Bi_Si (next to 1 Co, 7 Sc and 1 Si) in Co1 Sc2 Si2 (C2/m) (with 25% bismuth) was studied in r²SCAN+SOC, where its density of states within about 0.4 eV of the Fermi level equals 0.600 states/eV per atom.